Simulation summary

Crystal & Case & Functional & Remark & Result \\
\hline
nitrided SiO₂ on the (0001) and (000-1) faces of 4H-SiC & O atom (bonded to 2 Si at 1.59 to 1.70 Å with an angle of 134°; 1.8 Å from the defect's centre; 2.1 Å into the amorphous SiO2 from the interface at the C face (000-1) of 4H-SiC) at an O vacancy (charge +2; 1.5 Å into the amorphous SiO2 from the interface at the C face (000-1) of 4H-SiC) in a stack & PBEsol ΔSCF on HSE06 geometries & atoms' shifts narrowly missed their lab check; one small model of the interface; a final state kept from drawing electrons into an empty level & O 1s binding energy shift with respect to the same atom without the defect 1.93 eV; ΔEB^initial(O 1s) vs. the same atom without the defect 2.41 eV; final-state relaxation contribution to the O 1s BE shift vs. the same atom with no defect -0.48 eV \\
amorphous In-Ga-O with In:Ga = 1:1 & O atom (neighbours Ga at 1.86 Å (which has 5 O), In at 2.07 Å (4 O), In at 2.16 Å (5 O); 2.78 Å from the defect) at an O vacancy (charge 0; the missing O was bonded to 3 In and 1 Ga; nearest metals Ga at 1.6 Å, In at 2.1 Å, In at 2.3 Å, In at 2.6 Å and In at 3.2 Å) & LAK ΔSCF on r²SCAN geometries & not checked against measurements; a learned potential made the glass & O 1s binding energy relative to the average for oxygen in the defect-free film -0.14 eV \\
amorphous In-Ga-Zn-O (In:Ga:Zn = 4:1:1) & O atom (of those within 4 Å) whose 1s level changes most at an O vacancy holding two H (charge 0) & HSE06 ΔSCF on r²SCAN geometries & not checked against measurements; a learned potential made the glass; some sites include a lasting rearrangement of the glass & O 1s ⟨ΔEb⟩ over 7 sites (zero at the mean O binding energy of the film without defects) 0.14 eV; ΔBE(O 1s) relative to the O mean in the defect-free film (min of 7 sites) -0.21 eV; O 1s chemical shift with respect to the average O 1s binding energy in the defect-free film, highest of 7 sites 0.78 eV; O 1s XPS BE shift variability between sites (1 SD, n = 7) 0.33 eV \\
amorphous In-Ga-Zn-O (In:Ga:Zn = 1:3:2) & O atom (of a hydroxyl; neighbours Ga at 1.91 Å (which has 5 O), Zn at 2.07 Å (5 O); H at 0.971 Å; 0.97 Å from the defect) at interstitial H (charge +1; as a hydroxyl; nearest metals Ga at 2.3 Å, Ga at 2.4 Å, Zn at 2.5 Å, Zn at 2.9 Å and Ga at 3.1 Å) & HSE06 ΔSCF on r²SCAN geometries & a learned potential made the glass; includes a lasting rearrangement of the glass; without the cell's charged background, about 0.2 eV higher per unit of positive charge & O 1s binding energy relative to the average for oxygen in the defect-free film 0.68 eV \\
a-Al₂O₃/β-Ga₂O₃(2̄01) & O atom (bonded to 3 Al at 1.77 to 1.83 Å; 4.0 Å from the defect's centre; 3.0 Å into the amorphous Al2O3 from the interface) at an O vacancy (charge +2; 2.6 Å into the amorphous Al2O3 from the interface) in a stack & PBEsol ΔSCF on HSE06 geometries & atoms' shifts narrowly missed their lab check; one small model of the interface; the glass has partly ordered; includes a wider rearrangement of the stack & O 1s binding energy shift with respect to the same atom without the defect 1.45 eV; ΔEB^initial(O 1s) vs. the same atom without the defect 1.36 eV; final-state relaxation contribution to the O 1s BE shift vs. the same atom with no defect 0.09 eV \\
alpha-GaN & O-Cd pair (O_N–Cd_Ga), charge 0, atom: O with 3 Ga at 1.95 to 1.97 Å and 1 Cd at 2.28 Å, part of the defect & r²SCAN ΔSCF & such values missed their lab check & O 1s binding energy minus that of oxygen substituting for nitrogen in charge state +1 -0.77 eV; initial-state component of the O 1s XPS chemical shift, referenced to oxygen substituting for nitrogen in the +1 charge state -0.86 eV; core-hole screening contribution to the O 1s binding-energy shift with respect to substitutional O_N with charge +1 0.09 eV \\
sandwich of non-crystalline SiO₂ between molybdenum (110) slabs enriched in oxygen by 1.8 atoms per nm² & O atom (bonded to 1 Si at 1.57 Å and 1 Mg at 1.84 Å with an angle of 123°; bonded to the added Mg; 4.6 Å into the amorphous SiO2 from the electrode's outer plane) at Mg on Si's site (3.2 Å into the amorphous SiO2 from the electrode's outer plane) in a stack & PBEsol ΔSCF on r²SCAN geometries & atoms' shifts narrowly missed their lab check; one small model of the interface; the stack has a lower, rebuilt form; includes a wider rearrangement of the stack & O 1s binding energy shift with respect to the same atom without the defect -1.34 eV; ΔEB^initial(O 1s) vs. the same atom without the defect -1.42 eV; final-state relaxation contribution to the O 1s BE shift vs. the same atom with no defect 0.08 eV \\
amorphous Ga-Zn-O with Ga:Zn = 1:1 & O atom (neighbours Ga at 1.83 Å (which has 4 O), Ga at 1.90 Å (4 O), Ga at 2.12 Å (4 O); 2.57 Å from the defect) at interstitial H (charge -1; as H on metal; nearest metals Ga at 1.5 Å, Zn at 2.1 Å, Ga at 2.7 Å, Zn at 2.9 Å and Ga at 3.1 Å) & HSE06 ΔSCF on r²SCAN geometries & not checked against measurements; a learned potential made the glass; usually not the lowest form at this charge; includes a lasting rearrangement of the glass; without the cell's charged background, about 0.2 eV higher per unit of positive charge & O 1s binding energy relative to the average for oxygen in the defect-free film 0.24 eV \\
rutile TiO₂ & Re-on-Ti substitution (Re_Ti), charge +3, atom: O with 1 Re at 1.86 Å and 2 Ti at 2.10 to 2.12 Å, 1.9 Å from the defect & r²SCAN ΔSCF & such values missed their lab check & O 1s BE shift vs. pristine crystal 0.69 eV; initial-state O 1s binding-energy shift with respect to the pristine crystal 0.95 eV; final-state contribution to the O 1s core-level shift relative to the perfect crystal -0.26 eV \\
α-cristobalite SiO₂ (101) with a trimethylsiloxy grafting density of 2.4 nm⁻² and a surface OH density of 2.4 nm⁻² & O atom (in a molecule with no bond to the surface; bonded to C and Hf; one of 4 alike) of intact adsorbed Hf(OMe)4, 0.61 nm⁻² coverage & HSE06 ΔSCF on r²SCAN+rVV10 geometries & not checked against measurements; one of several forms of this termination & O 1s core-level shift (CLS) from the O with bonded neighbors C and Hf in an isolated Hf(OMe)4 molecule -0.45 eV \\
nitrided SiO₂/Si(001) & O atom (bonded to 2 Si at 1.63 to 1.64 Å with an angle of 152°; 1.6 Å from the defect's centre; 5.5 Å into the amorphous SiO2 from the other interface) at a Si dangling bond (backed by three O) (charge 0; spin moment 1 μB; 5.9 Å into the amorphous SiO2 from the interface) in a stack & HSE06 ΔSCF & atoms' shifts narrowly missed their lab check; one small model of the interface; the mean of any spin-split line & O 1s binding energy shift with respect to the same atom without the defect -0.13 eV \\
HfO₂/SiO₂/(001) Si heterostructure & O atom (bonded to 2 Si at 1.65 to 1.66 Å with an angle of 142°; 5.8 Å from the defect's centre; 0.1 Å into the Si from the Si/SiO2 interface at the channel's upper face) at interstitial H (charge 0; spin moment 1 μB; 1.4 Å into the amorphous SiO2 from the Si/SiO2 interface at the channel's upper face) in a stack & PBEsol ΔSCF on HSE06 geometries & atoms' shifts narrowly missed their lab check; one small model of the interface; the mean of any spin-split line; includes this model's interface dipole & O 1s binding energy shift with respect to the average peak position within the amorphous SiO₂ on top of the channel without the defect -1.01 eV \\